Calculated properties

polar orthorhombic (Pca21) ZrO2 with Y on 12.5% of the cation sites and compensating vacancies on 3.12% of the O sites, (001) film at -2% biaxial strain, one quasi-random Zr28Y4O62 cell, single domain, axis 1 the long one and 3 along the polarization as counted from fluorite by r2SCAN+rVV10 (remark: not checked against measurements; a more distorted form of the stress-free polar phase is lower; linear only in small strains; functionals disagree widely) => e33 0.73 C/m²
tungsten [Pm-3n, No. 223], C bound to a monovacancy, the lowest of the inequivalent W sites, C next to 6 W, including the vacancy's formation, C taken from diamond by PBEsol on rescaled r2SCAN geometries (remark: not checked against measurements) => heat of solution without zero-point correction 3.72 eV
copper [Fm-3m, No. 225], Ge solute atom at the (111) surface, unreconstructed vicinal (332), close-packed B-type steps (triangular microfacet), terrace width 11.7 Å, one Ge per 7.6 Å of step length, Ge adatom at an hcp terrace site by PBEsol (remark: converged only to about 0.04 eV) => WF shift vs. the pristine surface -0.03 eV
near-interface Si vacancy in HfO2/Si(001), 8.5 Å into the Si from interface 2, the lower (001) face of Si against HfO2, at a site bonded to 4 Si, Fermi level at the VBM of Si, against Si by r²SCAN (remark: one site in one model; a nearby site is lower; a lower state of another sort isn't counted; not checked against measurements) => formation energy, charge state +2 4.23 eV, formation energy, charge state +1 3.86 eV, formation energy, charge state -2 5.21 eV